Calculated properties

β-Ga2O3 (C2/m), defect pair of a Ca substitutional on Ga and a C substitutional on O, lowest formation energy configuration for each q by r2SCAN meta-GGA (remark: the pair may not be bound; the supercell may bias an open shell's anisotropy; not checked against measurements) → formation energy shift per percent of tensile biaxial (001) strain, q = -2, at E_F = E_V -385 meV/%, strain sensitivity of the charged-state formation energy at the VBM, q = -2, uniaxial tensile stress along [100], signed per unit tensile strain -107 meV/%
MgO (Fm-3m), Li on Mg's site next to Ti on Mg's site, in its lowest form at each charge by r2SCAN meta-GGA (remark: the supercell may bias an open shell's anisotropy; not checked against measurements) → biaxial strain coefficient of the defect formation energy ((001) plane, tensile positive), lowest value over all orientations, charge state -1, Fermi energy at the valence-band edge -66 meV/%, upper bound over defect orientations of the formation energy change per unit tensile biaxial strain in the (001) plane, charge -1, Fermi level at VBM -28 meV/%, strain sensitivity of the defect formation energy under [110] uniaxial tensile stress, signed minimum over orientations (q = -1, Fermi level at VBM) -31 meV/%, formation energy change per unit tensile strain under [110] uniaxial stress, highest value over orientations, q = -1, E_F at the valence band maximum -11 meV/%
ferroelectric orthorhombic HfO2, defect pair of H at an interstitial site and an Y substitutional on Hf, lowest formation energy configuration for each q by r2SCAN meta-GGA (remark: the supercell may bias an open shell's anisotropy; not checked against measurements) → formation energy shift per percent of tensile biaxial (001) strain, q = +1, at E_F = E_V -143 meV/%, strain sensitivity of the charged-state formation energy at the VBM, q = +1, uniaxial tensile stress along [100], signed per unit tensile strain -23 meV/%
theta-Al2O3, defect pair of a Si substitutional on Al and a Hf substitutional on Al, lowest formation energy configuration for each q by HSE06 hybrid DFT (remark: the supercell may bias an open shell's anisotropy; not checked against measurements) → formation energy shift per percent of tensile biaxial (001) strain, q = -1, at E_F = E_V -128 meV/%, strain sensitivity of the charged-state formation energy at the VBM, q = -1, uniaxial tensile stress along [100], signed per unit tensile strain 22 meV/%
alpha-quartz SiO2 (P3221), Ge on Si's site next to S on O's site, in its lowest form at each charge by HSE06 hybrid DFT (remark: the supercell may bias an open shell's anisotropy; not checked against measurements) → formation energy shift per percent of tensile biaxial (001) strain, q = +1, at E_F = E_V -46 meV/%, strain sensitivity of the defect formation energy under [100] uniaxial tensile stress, signed minimum over orientations (q = +1, Fermi level at VBM) -52 meV/%, formation energy change per unit tensile strain under [100] uniaxial stress, highest value over orientations, q = +1, E_F at the valence band maximum -7 meV/%
bixbyite In2O3 (Ia-3), defect pair of F at an interstitial site and a Ga substitutional on In, lowest formation energy configuration for each q by HSE06 hybrid DFT (remark: the supercell may bias an open shell's anisotropy; not checked against measurements) → minimum dE_f/dε over defect orientations for biaxial tensile strain in the (001) plane, charge state 0 -22 meV/%, largest (most positive or least negative) strain derivative of the formation energy among defect orientations, (001) biaxial tension, q = 0 18 meV/%, strain derivative of the defect formation energy for uniaxial stress along [110] (tensile strain positive), charge state 0, minimum over defect orientations -56 meV/%, maximum ∂E_form/∂ε over orientations, uniaxial tension along [110] with lateral relaxation, charge state 0 41 meV/%
cassiterite (SnO2), Tc substitutional on Sn, lowest formation energy configuration for each q by DD-r2SCAN (remark: the supercell may bias an open shell's anisotropy; not checked against measurements) → formation energy shift per percent of tensile biaxial (001) strain, q = +1, at E_F = E_V 89 meV/%, strain sensitivity of the charged-state formation energy at the VBM, q = +1, uniaxial tensile stress along [100], signed per unit tensile strain 18 meV/%
rhombohedral perovskite AlLaO3, Ti substitutional on Al, lowest formation energy configuration for each q by r2SCAN meta-GGA (remark: rough, as the host's stress is far from linear; the supercell may bias an open shell's anisotropy; not checked against measurements) → strain derivative of the formation energy in charge state 0 under tensile biaxial strain in the (001) plane -225 meV/%, strain derivative of the defect formation energy for uniaxial stress along [100] (tensile strain positive), charge state 0, minimum over defect orientations -55 meV/%, maximum ∂E_form/∂ε over orientations, uniaxial tension along [100] with lateral relaxation, charge state 0 -46 meV/%